HfO₂ (amorphous, 6.7 surface F per nm²), surface Hf atom (bonded to 3 O, 3 F and H, and to C and Zn of the adsorbate; 2.6 Å below the adsorbate-free surface's top heavy atom) beside intact adsorbed ZnEt2, adsorbate coverage of 0.84 per nm² / r2SCAN+rVV10 (remark: one small patch, and a learned potential made the glass; the surface is metastable, as it has a lower form; a bond of the surface opens) / shortest Hf–O bond length: 1.97 Å / longest Hf–O bond: 2.04 Å / shortest Hf–F bond length: 2.18 Å / longest Hf–F bond: 2.27 Å / r(Hf-H): 2.28 Å / d(Hf–C_ads): 2.59 Å